First-principles data

- Pt on Se's site in free-standing monolayer 2H-MoSe2: rev-vdW-DF2 (remark: a lower bound, as the guest's own compounds aren't counted; not checked against measurements) neutral defect formation energy (Mo-rich, Pt from fcc Pt) 1.80 eV, neutral defect formation energy (Se-rich, Pt from fcc Pt) 2.72 eV
- substitutional nitrogen on the sulfur sublattice of a suspended 2H-WS2 monolayer at 2% compressive biaxial strain: hybrid DFT (HSE06) (remark: a lower bound, as the guest's own compounds aren't counted; not checked against measurements) neutral defect formation energy (W-rich, N from N2 gas) 0.58 eV, neutral defect formation energy (S-rich, N from N2 gas) 1.93 eV
- substitutional sulfur on the molybdenum sublattice of a suspended 2H-MoS2 monolayer at 2% compressive biaxial strain: r2SCAN+rVV10 (remark: not checked against measurements) formation energy when neutral (from α-S and bcc Mo) 6.96 eV, defect formation energy in the neutral charge state, Mo-rich limit 8.33 eV, defect formation energy in the neutral charge state, S-rich limit 4.23 eV
- free-standing 1T-ZrSe2 monolayer with S at the Se site: r2SCAN+rVV10 (remark: not checked against measurements) formation energy when neutral (from α-S and solid Se) -0.36 eV
- Bi_W in free-standing monolayer 2H-WSe2: r2SCAN+rVV10 (remark: not checked against measurements) formation energy when neutral (from solid Bi and bcc W) 5.01 eV
- O on N's site beside a vacancy of N in free-standing monolayer h-BN: rev-vdW-DF2 (remark: depends on the cell's size; a lower bound, as the guest's own compounds aren't counted; not checked against measurements) neutral defect formation energy (B-rich, O from O2 gas) 1.02 eV, neutral defect formation energy (N-rich, O from O2 gas) 6.12 eV
- free-standing 1T-SnS2 monolayer with Se at the S site: r2SCAN+rVV10 (remark: a lower bound, as the guest's own compounds aren't counted; not checked against measurements) formation energy of the neutral defect (Sn-rich, Se from solid Se) -0.53 eV, formation energy of the neutral defect (S-rich, Se from solid Se) 0.16 eV
- In-site Bi in free-standing InSe single layer: hybrid DFT (HSE06) (remark: a lower bound, as the guest's own compounds aren't counted; not checked against measurements) formation energy of the neutral defect (In-rich, Bi from solid Bi) 1.74 eV, formation energy of the neutral defect (Se-rich, Bi from solid Bi) 0.45 eV
- free-standing 2H-MoTe2 monolayer containing Mn_Mo beside V_Te: rev-vdW-DF2 (remark: a lower bound, as the guest's own compounds aren't counted; not checked against measurements) neutral-state formation energy at Mo-rich chemical potentials, with alpha-phase manganese as the Mn source 2.84 eV, neutral-state formation energy at Te-rich chemical potentials, with alpha-phase manganese as the Mn source 2.57 eV